Computed values

According to rev-vdW-DF2, Ir(C₂H₄)(CO)₃* on Al/Ir-terminated IrAl(110) has a shortest bond from adsorbate Ir to surface Al of 2.53 Å, a shortest bond from adsorbate Ir to surface Ir of 2.88 Å, a shortest bond from adsorbate C to surface Ir of 2.01 Å, a longest Ir-C bond length within the adsorbate of 2.27 Å, a C-C bond length within the adsorbate of 1.41 Å and a longest C-O bond length within the adsorbate of 1.18 Å.